compound	case	functional	remark	initial-state Y 3d core-level binding-energy shift relative to the perfect crystal, averaged over 2 atoms 1.9 Å from the defect center [eV]	initial-state shift in Y 3d core-electron binding energy (ΔCEBE) from its perfect-crystal value, for a single atom 3.1 Å from the defect center [eV]	initial-state shift in Y 3d core-electron binding energy (ΔCEBE) from its perfect-crystal value, for a single atom 3.2 Å from the defect center [eV]	initial-state Y 3d ΔBE referenced to the defect-free host (1 atom, distance to defect center 3.3 Å, algebraic minimum over 2 nonequivalent sites at that distance) [eV]	initial-state Y 3d core-level binding energy shift relative to the pristine crystal for an atom 3.3 Å from the defect center (higher value of 2 inequivalent site types at that distance) [eV]	initial-state shift in Y 3d core-electron binding energy (ΔCEBE) from its perfect-crystal value, for a single atom 4.1 Å from the defect center [eV]
cubic yttrium oxide	F on the O site, charge -1	r2SCAN	such values missed their lab check, which had only other elements	-0.10	-0.25	-0.10	-0.39	-0.09	-0.34